DFT results

1. hexagonal KSnP (space group P6$_{3}$mc, No. 186): LDA hole conductivity effective mass (directional harmonic mean) 0.357 mₑ, isotropic shear modulus μ (Hill approximation) 22.11 GPa, E$_{Hill}$ 54.84 GPa, C$_{11}$ 74.25 GPa, C$_{12}$ 23.56 GPa
2. rhombohedral CaCAs$_{2}$ (space group R-3m, No. 166): r²SCAN hole conductivity effective mass (directional harmonic mean) 0.237 mₑ
3. tetragonal AlBN$_{2}$ (space group P-4m2, No. 115), +3% shear, axes [001] and [100]: TPSS (remark: doubtful) hole conductivity effective mass (directional harmonic mean) 1.379 mₑ
4. spinel magnesium orthosilicate, +2.4% uniaxial deformation along [001], cell otherwise fixed: WC (remark: doubtful) hole conductivity effective mass (directional harmonic mean) 3.617 mₑ
5. B1 strontium sulfide, [001] axis strained uniaxially by -0.5%: PBE hole conductivity effective mass (directional harmonic mean) 0.519 mₑ, E$_{strain}$ 0.222 meV/atom, σ (uniaxial, tension positive) -0.531 GPa
6. trigonal silicon carbide (SiC) (space group P3m1, No. 156), at 2.5 GPa: GFN1-xTB (tight binding) hole conductivity effective mass (directional harmonic mean) 0.927 mₑ; vs experiment: SiC (α, hexagonal, P63mc) at ambient pressure: hole mass 1 m_e
7. tetragonal lithium cyanamide (Li$_{2}$CN$_{2}$) (space group I4/mmm, No. 139), at 3 GPa: rSCAN hole conductivity effective mass (directional harmonic mean) 1.092 mₑ
8. ZrPtGe (space group F-43m): PBEsol hole conductivity effective mass (directional harmonic mean) 0.392 mₑ, isotropic shear modulus μ (Hill approximation) 64.79 GPa, E$_{Hill}$ 170.9 GPa, C$_{11}$ 222.1 GPa, C$_{12}$ 125.2 GPa